With PET-OMat-S (machine-learned potential), we obtain for L12 FePt3 (space group Pm-3m) (-1.6% biaxial strain in the (001) plane) (remark: not the ground state; without LO-TO splitting) a highest optical phonon frequency at Γ of 190 cm^-1. Calculations on AgCsTe (space group P-6m2) with LDA yield a conduction-band effective mass of 0.09 m₀. Calculations on rutile VO2 with GGA-PBEsol yield a total magnetic moment per atom of 0.3 μB/atom. Calculations on Mg3Pb3Se5Te (space group P3m1) with LAK yield a conduction-band effective mass of 0.69 m₀. With r²SCAN, we obtain for Ni2PdIn (space group P4/mmm) (on the lattice of Ni2AuIn) (remark: without LO-TO splitting) a highest optical phonon frequency at Γ of 224 cm^-1. Calculations on SnNb2Ti (space group P4_2/mmc) with HSEsol yield a calculated band-gap energy of 0.0 eV. With TASK, we obtain for Cd4MgS3Te2 (space group R3m) a conduction-band effective mass of 0.21 m₀. Calculations on Ag5Ca (space group P6/mmm) with WC yield a DOS within ~0.2 eV of EF of 0.393 states/eV per atom. With PET-MAD-S 1.6 (machine-learned potential), we obtain for IrTaZr2 (space group Cmmm) an average volume per atom of 19 Å³/atom. With PET-OMat-S (machine-learned potential), we obtain for Mg2Zn3S2Se3 (space group R3m) (remark: without LO-TO splitting) a highest optical phonon frequency at Γ of 363 cm^-1. Calculations on Ga2Co (space group P4/mmm) with LDA yield a ΔEf of -0.3 eV per atom. Calculations on Mg3Hf5ZrN3 (space group Cm) with PET-OMAD-S (machine-learned potential) (remark: doubtful) yield a mixing energy relative to MgZr2N and MgHf2N in the C2/m structure of -0.064 meV per atom. Calculations on tetragonal SiS2 (space group I-42d) (-3% uniaxial strain along [001]) with HSE yield a calculated band-gap energy of 4.2 eV. With TASK, we obtain for SrBaFr2F6 (space group Fm-3m) (-1% biaxial strain in the (111) plane) a calculated band-gap energy of 8.9 eV. With GGA-PBEsol, we obtain for Ni2Y2GeSi (space group P-6m2) an average volume per atom of 17 Å³/atom. With r²SCAN, we obtain for GaScLi2Se4 (space group I-4) a static dielectric constant κ of 8. Calculations on Zn2AcPN4 (space group I-42m) with SCAN0 yield a calculated band-gap energy of 3.7 eV. Calculations on GaAl2BP4 (space group Pmm2) (at 1.5 GPa) with RS-DDH yield a calculated minimum direct band gap of 1.556 eV. Calculations on AuV (space group P4/mmm) with GGA-PBEsol yield a DOS within ~0.4 eV of EF of 1.188 states/eV per atom and a maximum zone-centre vibrational frequency of the computational cell of 235.9 cm^-1. Calculations on BaMgAu2 (space group R-3m) with r²SCAN yield a basal-plane ρλ of 13.31 10⁻¹⁶ Ω m² and a ρ × λ parallel to the c axis of 24.32 10⁻¹⁶ Ω m². Calculations on GaTiSr2N (space group P4/mmm) with SevenNet-l3i5 (machine-learned potential) yield a G_Hill of 16.41 GPa, a Young's modulus (Voigt–Reuss–Hill average) of 44.78 GPa, a single-crystal elastic constant C11 of 83.93 GPa, a single-crystal elastic constant C12 of 11.48 GPa, a single-crystal elastic constant C13 of 46.91 GPa and a single-crystal elastic constant C33 of 185.8 GPa. Calculations on Cd2RbCsP2 (space group P4mm) with r²SCAN (remark: doubtful) yield a mean high-frequency relative permittivity of 7.467 and a polarization-averaged long-wavelength refractive index of 2.732. With PET-OMAD-S (machine-learned potential), we obtain for HfRu2TiO8 (space group Cmmm) (remark: doubtful: a reported test of magnetic order or of stability may not show what is said of it) a min. optical phonon freq. at Γ (imag. as negative) of 99.71 cm^-1. Calculations on Hg2Ge2P3As (space group C2) with HSE yield a calculated minimum direct band gap of 0.564 eV and a hole effective mass (harmonic mean over directions) of 0.092 m₀. Calculations on CdZnMg4Se6 (space group C2/m) with GGA-PBEsol yield a min. optical phonon freq. at Γ (imag. as negative) of 44.10 cm^-1. Calculations on InZnAgMn (space group P4mm) (-0.75% uniaxial strain along [110]) with AM05 yield a DOS within ~0.2 eV of EF of 0.515 states/eV per atom, a mean carrier speed at the Fermi energy of 4.170 10⁵ m/s, a largest atomic spin magnetic moment of 3.004 Bohr magnetons, an elastic strain energy of 0.234 meV per atom and a uniaxial tensile stress (negative in compression) of -0.549 GPa. With HSE, we obtain for CoRuCaSi2 (space group I-4m2) a DOS within ~0.2 eV of EF of 0.367 states/eV per atom. With HSE, we obtain for InScN (space group R-3m) an average volume per atom of 20 Å³/atom. Calculations on ZnCu2GeSeS2Te (space group Cm) with SCAN yield a calculated band-gap energy of 0.2 eV. Calculations on Li3ClI2 (space group Imm2) (+1.5% biaxial strain in the (001) plane) with HSE06+BSE yield an index of refraction at 589 nm (excitons included) of 1.983. Calculations on AlLiK2H6 (space group Fm-3m) (+1.6% biaxial strain in the (001) plane, other dimensions held) with r²SCAN yield a nearest-neighbor distance averaged over all atoms of 2.013 Å, a shortest Li–X distance (X in the first shell) of 2.108 Å and a longest Li bond length in the first coordination shell of 2.167 Å. With r²SCAN, we obtain for VTaZn3O8 (space group Cmc2_1) a hole effective mass (harmonic mean over directions) of 1.833 m₀, a maximum zone-centre vibrational frequency of the computational cell of 883.1 cm^-1 and a mixing energy relative to Zn3V2O8 and Zn3Ta2O8 in the Cmce structure of -0.869 meV per atom.